We ran PBEsol+D3 on the (10-10) facet of 4H-ZnS [#186] (16.7 Å thick film) and found that its ionization potential is 5.92 eV. When ZnS (phase not stated) is measured, the ionisation energy is 7.5 eV (photothreshold). We ran HSE06@PBE on a neutral V_O center (next to 1 Al) in In2GaAlO6 [#187] (cell size N_atoms = 30) and found that its calculated width of the largest electronic gap close to EF is 1.704 eV and its calculated highest occupied to lowest unoccupied eigenvalue gap is 0.971 eV.